Computed values

formula & symmetry & case & functional & result \\
\hline
CaAgIn & I4/mmm & keeping the CaMgIn lattice & DFT (LDA) & DOS near E$_{F}$ (about ±0.2 eV) 0.595 states/eV per atom \\
NaAg$_{3}$TiS$_{4}$ & P$\bar{4}$3m & - & DD-r2SCANH & calculated energy band gap 2.97 eV \\
WVTiC$_{3}$ & P$\bar{6}$ & - & DFT-HSE06 & elastic stiffness constant C$_{13}$ 116.7 GPa; elastic stiffness constant C$_{33}$ 834.6 GPa; elastic stiffness constant C$_{44}$ 124.2 GPa; largest single-site spin moment (m$_{max}$) 1.068 μB; Poisson's ratio from the Hill-averaged bulk and shear moduli 0.241; polycrystalline longitudinal elastic wave velocity v$_{l}$ 7.771 km s⁻¹ \\
Al$_{2}$B$_{3}$N$_{5}$ & Imm2 & - & GLLB-SC & calculated energy band gap 5.53 eV \\